First-principles data

Formula & Symmetry & System & Method & Total spin population on the In atoms [electrons] & Total spin population on the N atoms [electrons] & Total spin population on the O atoms [electrons] \\
\hline
bixbyite In$_{2}$O$_{3}$ & Ia$\bar{3}$, #206 & N$_{\mathrm{O}}$-N$_{\mathrm{O}}$ associate, q = +3, S = 1/2, approximately C1 symmetry & HSE06 hybrid DFT & 0.07 & 0.84 & 0.09 \\